Computed values

According to r2SCAN, the (110) surface of BaCaPd4Si4 (C2) has a surface energy σ of 0.94 J m⁻².
According to r2SCAN, the Sn3BN3(11-20) surface (P63/m, #176) has a surface energy σ of 0.48 J m⁻².
According to r2SCAN, the Zr2WRe3(10-14) surface (R-3m, #166) has a surface energy σ of 3.00 J m⁻².
At the r2SCAN+rVV10 level, the ZrGe8Si3Se24(10-1) surface (P1, #1) shows a surface energy σ of 0.55 J m⁻².
At the r2SCAN level, the BaTi2O5(201) surface (C2, #5) shows a surface energy σ of 1.03 J m⁻².
According to r2SCAN+rVV10, the Ca3SnTe4(110) surface (Pm-3m, #221) has a surface energy σ of 0.58 J m⁻².
According to r2SCAN, the La2BeB7(110) surface (Pmc21, #26) has a surface energy σ of 2.03 J m⁻².
According to r2SCAN+U+rVV10, the (20-1) surface of KCu6O8 (C2/m) (remark: perhaps lowered by a distortion) has a surface energy σ of 0.47 J m⁻².
At the r2SCAN level, the Pd5Sb3(33-1) surface (C2/c, #15) shows a surface energy σ of 0.63 J m⁻².
At the r2SCAN level, the CaZr3N3H(100) surface (Pm-3m, #221) shows a surface energy σ of 1.11 J m⁻².
According to r2SCAN+U+rVV10, the Cu(NO3)2(101) surface (P41212, #92) has a surface energy σ of 0.41 J m⁻².
According to r2SCAN, the (001) face of BiMgO(PO4) (P21/c, #14) has a surface energy σ of 0.77 J m⁻².
According to r2SCAN, the Ti5Re2O14(20-1) surface (P21/c, #14) has a surface energy σ of 1.23 J m⁻².
At the r2SCAN level, the Os5Pd2(0001) surface (R-3m, #166) shows a surface energy σ of 1.37 J m⁻².
According to r2SCAN, the (40-1) surface of Pd16B3 (C2/c) has a surface energy σ of 1.62 J m⁻².
According to r2SCAN, the (110) surface of Ca4TiN4 (P-1) has a surface energy σ of 1.16 J m⁻².
At the r2SCAN level, the Hf3Ni4Si4(510) surface (Immm, #71) (no spin) shows a surface energy σ of 2.22 J m⁻².
At the r2SCAN level, the GeS2(130) surface (Ibam, #72) shows a surface energy σ of 0.04 J m⁻².
According to r2SCAN+rVV10, the (11-20) surface of wurtzite AlN (P63mc) has a surface energy σ of 2.71 J m⁻².
According to r2SCAN, the (010) surface of Be8Ge8BiP15 (P1) (remark: may be polar) has a surface energy σ of 0.99 J m⁻².
According to r2SCAN+rVV10, the CoNiZnGa5(111) surface (Pmn21, #31) (no spin) has a surface energy σ of 1.28 J m⁻².
At the r2SCAN+rVV10 level, the (211) surface of Sr4SnTeSe (I212121) (remark: may be polar) shows a surface energy σ of 0.65 J m⁻².
At the r2SCAN level, the Ti2MnFe(211) surface (Fm-3m, #225) shows a surface energy σ of 2.20 J m⁻².
According to r2SCAN, the BeGa2GeAs4(102) surface (I-42m, #121) has a surface energy σ of 0.82 J m⁻².